Calculated properties

When a surface Al atom (bonded to 6 Ni and 2 Al, and to N of the adsorbate; 0.6 Å above the adsorbate-free surface's top heavy atom) beside intact adsorbed HfCp(NMe2)3 on bare NiAl (110) substrate (surface coverage 1.08 nm⁻²) is calculated with r2SCAN+rVV10, the d_min(Al–Ni) is 2.53 angstrom, the maximum Al–Ni bond length is 3.01 angstrom, the min. Al-Al bond distance is 2.87 angstrom, the Al-Al bond length (max) is 2.95 angstrom and the bond length between surface Al and adsorbate N is 2.09 angstrom.